r2SCAN+rVV10 gives TiTa₂Se₂S₄ [No. 156] a DOS(EF) of 0.34 per eV per atom.
r2SCAN predicts that TiNbPd₂ [No. 123] has a ρλ along the worst axis of 7.22 ×10⁻¹⁶ Ω m².